Calculated properties

At the DFT-r2SCAN level, MgZrIrAl (F4̄3m) shows a maximum thickness-shear-mode (TSM) coupling coefficient k² of 4.8 %, a maximum e31,f of 1.28 C/m² and a highest piezoelectric harvester figure of merit of 5.2 GPa.
At the DFT-r2SCAN level, orthorhombic PtGe (T/K = 600) shows a frequency at 50% cumulative lattice thermal conductivity of 44 cm^-1 and a frequency at 90% cumulative lattice thermal conductivity of 103 cm^-1.
According to r²SCAN with spin–orbit coupling, electrons as charge carriers in Ag₅(PO₄)F₂ (Amm2) (remark: The undoped crystal's own electrons and holes change the coefficient by 10 μV/K or more up to 10¹⁹ per cm³ at 600 K and up to 10¹⁹ at 900 K, and the second set's often at heavier doping and lower temperature too. Those values hang on the gap, and on giving electrons and holes the same relaxation time. r2SCAN usually makes a gap too narrow. HSE06 gives these bands a gap of 1.47 eV) has a (S²σ/τ)_max at room temperature of 2.9 ×10¹⁰ W/(m K² s), a (S²σ/τ)_max at T = 600 K of 8.0 ×10¹⁰ W/(m K² s) and a (S²σ/τ)_max at T = 900 K of 14 ×10¹⁰ W/(m K² s).
According to r²SCAN and r²SCAN+rVV10, Ca₃As₂P (P6̄2m) has a high-frequency dielectric constant of 8.49, an ε_ionic of 4.14, a refraction index of 2.91, a birefringence of 1.080, a reflectance R (hν < Eg) of 0.239 and an electronic polarisability of 25.8 Å³ per formula unit.
At the r²SCAN with spin–orbit coupling level, valence-band holes in HfSn₂F₈ (C2/m) shows a S at carrier concentration 1e+18 cm⁻³ and T = 900 K of 756 μV/K, a S at carrier concentration 1e+19 cm⁻³ and T = 900 K of 558 μV/K, a S at carrier concentration 1e+20 cm⁻³ and T = 900 K of 361 μV/K and a S at carrier concentration 1e+21 cm⁻³ and T = 900 K of 174 μV/K.
According to DFT-r2SCAN, Sr₃NbO₆ (P2₁/c) (remark: has imaginary modes; without LO-TO splitting) has a highest phonon wavenumber at q = 0 (without LO–TO splitting) of 715 cm^-1.
At the r²SCAN+rVV10 level, AgInGeS₄ (I4̄) (T/K = 300) shows a lattice contribution to the thermal conductivity of 1.9 W/m-K, a phonon thermal conductivity of the isotopically pure crystal of 1.9 W/m-K, a κ_lat (grain size 100 nm) of 1.2 W/m-K, a thermal diffusivity due to phonons of 1.2 mm²/s, a CV of 1.55 MJ/(m³ K) and a specific-heat-weighted anharmonic phonon linewidth in percent of frequency of 2.3.
At the r²SCAN with spin–orbit coupling level, valence-band holes in ordered Cd₀.₂₅Zn₀.₇₅S (P4̄3m) shows a S at carrier concentration 1e+18 cm⁻³ and T = 300 K of 599 μV/K, a S at carrier concentration 1e+19 cm⁻³ and T = 300 K of 402 μV/K, a S at carrier concentration 1e+20 cm⁻³ and T = 300 K of 218 μV/K and a S at carrier concentration 1e+21 cm⁻³ and T = 300 K of 73 μV/K.